DFT results

Q: What does DFT (r2SCAN) give for tetragonal ordered AgBr0.2I0.8 (No. 139)?
A: The ΔEf is -0.4 eV atom⁻¹.

Q: What does hybrid DFT (HSE06) give for tetragonal Al5RuNbTi (No. 123) (remark: doubtful: it includes the strain energy of another functional's geometry)?
A: The ΔEf is -0.4 eV atom⁻¹.

Task: estimate the MACE-MPA-0 (machine-learned potential) result for tetragonal AlMo2Sb3 (No. 115).
Answer: ΔEf 0.0 eV atom⁻¹

Task: estimate the BEEF-vdW result for rhombohedral LuLaCdSiO6 (No. 146).
Answer: ΔEf -2.7 eV atom⁻¹

Q: What does PET-OMat-S (machine-learned potential) give for tetragonal GaMnNb (No. 107)?
A: The ΔEf is -0.1 eV atom⁻¹.

Task: estimate the N12 result for hexagonal NbTa5N6 (No. 174).
Answer: ΔEf -1.1 eV atom⁻¹

Q: What does hybrid DFT (HSE06) give for orthorhombic SnRhCoMn (No. 47) (remark: doubtful: it relaxed to a cell whose proportions differ from the given one's by over 8%)?
A: The ΔEf is -0.5 eV atom⁻¹.

Task: estimate the DFT (r2SCAN) result for orthorhombic MgGeAs2 (magnesium germanium arsenide) (No. 33).
Answer: ΔEf -0.4 eV atom⁻¹